crystal  symmetry  case  theory  remark  average electron effective mass [m_e]
cubic magnesium orthogermanate  Fd-3m  -  GLLB-SC  doubtful: the pseudopotential, basis or grid may have caused an error  0.39
monoclinic cadmium lead telluride CdPb2Te3  C2  -  PBEsol  -  0.21
orthorhombic CdCsClI2  Pmmm  -0.5% (010) biaxial strain  PBE  doubtful  0.43
hexagonal MoSSe  P-6m2  +1% (0001) biaxial strain  PBE+D3(BJ)  -  0.61
TaNbO5  Pmn21  +3% biaxial strain in the (001) plane, other dimensions held  PBEsol  -  0.66
GeSi7C8  P3m1  -  PBEsol  -  0.35
Cs4Cu6Te5  P31m  -  PBE  -  0.51
hexagonal Mo2K3O7Br  P6_3/mmc  -  RPBE  doubtful  3.57
gahnite (zinc aluminate)  -  +3% biaxial (001) strain at constant perpendicular cell length  revPBE  -  0.32
trigonal ZnCd2SeTe2  P3m1  -  PBEsol  -  0.05
SnGeS2  P21/m  -  rev-vdW-DF2  doubtful  0.24
hexagonal molybdenum chromium sulfide MoCrS4  P-6m2  -  r2SCAN+rVV10  doubtful: the gap is so narrow that the bands may be inverted  1.16
Be3Zn3S4Se2  Cm  +1% uniaxial strain along [001], other dimensions held  PBE  -  0.22
orthorhombic lead sulphate  Pmn2_1  -  rSCAN  -  0.79
trigonal magnesium zinc oxide Mg3Zn5O8  P3m1  +4.5% [11-20]/[0001] shear strain  PBEsol  -  0.23
trigonal AlGaPAs  P3m1  +0.5% (0001) biaxial strain  LDA  doubtful  0.15
tetragonal strontium lead hafnium oxide SrPbHf2O6  P4/mmm  -  LDA  doubtful  0.84
trigonal Al2In6P7As  P3m1  -  LDA  -  0.08
trigonal magnesium cadmium zinc oxide MgCdZn2O4  P3m1  +2% strain applied along the [11-20] axis  PBE  -  0.17
Sn2ZrS5Se  P3m1  -  PBE+D3(BJ)  -  0.62
monoclinic Na3BN2  P2_1/c  -1.6% (100) biaxial strain  r2SCAN  -  0.46
orthorhombic zinc selenite  Pbca  -  PBEsol  -  0.97
tetragonal lead tin hafnium oxide Pb2SnHfO6  P4/mmm  -  PBEsol  -  0.28
tetragonal Ge5HfN8  I-4  -  GLLB-SC  -  0.24